With LDA, we obtain for Co2Cu2Al in I4/mmm an enthalpy of formation of -0.10 eV per atom.

With SevenNet-l3i5+D3(BJ) (machine-learned potential), we obtain for the (10$\bar{1}$0) trigonal Sr$_{2}$CaO$_{3}$ surface in P$\bar{3}$m1, No. 164 (12.3-Å-thick slab) a surface energy of 1.78 J/m².

With PBEsol, we obtain for tetragonal Zr$_{4}$GaC in P4/mcc, No. 124 a spectral reflectance at 589 nm of 57.79 %, an index of refraction at 589 nm of 2.545, a k (589 nm) of 3.399, an index of refraction at 193 nm of 1.984 and a k (193 nm) of 2.458.

Calculations on a Hf dopant on an In site in Ti$_{2}$InN MAX phase (doped with 25% hafnium) with r2SCAN yield an average DOS within approximately ±0.4 eV of the Fermi level of 0.614 states/eV per atom.

Calculations on the (110) tetragonal Hf$_{2}$VC$_{3}$ surface in I4/mmm, No. 139 (6.7-Å-thick slab) with r2SCAN yield a computed band gap of 0.00 eV.

Calculations on tetragonal Rb$_{2}$NiBr$_{5}$ in I4mm, No. 107 with PBEsol+DMFT yield a maximum PM-phase persistent d-shell moment of 1.088 μ_B and a maximum instantaneous local moment of a d shell of 1.432 μ_B.

Calculations on a film, in (001) orientation, of NbGaF$_{6}$ (thickness ≈ 13 Å, indices referred to the ordered cell) with PBEsol yield an ionization potential of 7.32 eV.

With HISS, we obtain for monoclinic NaO$_{2}$Cl in C2/c, No. 15 a computed band gap of 5.34 eV.